Computed values

| compound | symmetry | case | functional | atomic volume [Å3/atom] |
|---|---|---|---|---|
| Ge1 N8 Si4 Sn1 | P1, No. 1 | uniaxial strain ε = -1.2% along [100] | GFN1-xTB (tight binding) | 11.0 |
| C1 Ge8 Si7 | Cm, No. 8 | at 2 GPa | GFN1-xTB (tight binding) | 20.9 |